Compound & Space group & System & Theory & Remark & ⁶⁹Ga isotropic hyperfine coupling [MHz] & ⁶⁹Ga anisotropic hyperfine parameter b (A∥ = a + 2b) [MHz] \\
\hline
β-Ga2O3 & C2/m & F on O's site next to Zn on Ga's site, charge +1, spin 1/2, on the Ga site with 4 O at a mean 1.84 Å and the O site with 3 Ga at a mean 1.91 Å, about C1 symmetry, nucleus: Ga with 6 O at 1.92 to 2.07 Å, 2.03 Å from the atom with the most spin & DD-PBE0 on HSE06 geometries & the isotropic part lacks core polarization & -45.7 & -0.12 \\
wurtzite GaN & P63mc & Nb on Ga's site, charge +1, spin 1/2, about C1 symmetry, nucleus: Ga with 4 N at 1.93 to 1.98 Å, 3.16 Å from the atom with the most spin & r2SCAN on HSE06 geometries & the isotropic part lacks core polarization; in a test radical the isotropic part was over 25% off the all-electron value & 93.4 & 2.82 \\